rev-vdW-DF2//r2SCAN+rVV10 predicts that the reaction O-Zr(C5H5)(NMe2)2* + H2O2 → O-Zr(C5H5)(NMe2)(OOH)* + HNMe2 (co-reactant's ligand exchange; following O-H* + ZrCp(NMe2)3 → O-Zr(C5H5)(NMe2)2* + HNMe2; the grafted Zr is bonded to one O of the surface) on α-cristobalite SiO2(101) with 4.9 single silanols per nm² (1.63 nm² cell) (remark: r2SCAN+rVV10 missed its lab check on barriers; a barrierless path may exist; a lower path may exist) has an intrinsic activation energy (adsorbed state to transition state) of 0.01 eV, an energy of the activated complex with the isolated reactants taken as zero of -0.38 eV, an E$_a$,rev (from adsorbed products) of 0.86 eV and an effective barrier with desorption included (largest climb from any state to a later one along the reaction path) of 0.55 eV.